Q: What does r²SCAN give for orthorhombic Co2CrTi3 (Cmmm)?
A: The shortest Ti–Co distance is 2.60 Å and the shortest Ti–Cr distance is 2.60 Å.

Task: estimate the r2SCAN+U+rVV10 result for monoclinic MnCuTlCl5 (C2/c).
Answer: shortest Cu–Cl distance 2.26 Å, shortest Mn–Cl distance 2.43 Å and shortest Tl–Cl distance 3.14 Å

Q: What does r2SCAN+U give for monoclinic PtCoLi4O6 (C2)?
A: The shortest Co–O distance is 1.89 Å, the shortest Pt–O distance is 2.01 Å and the shortest Li–O distance is 2.04 Å.

Task: estimate the r²SCAN result for Ti6ZnAl2 (C2/m).
Answer: shortest Ti–Zn distance 2.68 Å, shortest Ti–Al distance 2.75 Å and nearest-neighbour spacing d(Ti–Ti) 2.76 Å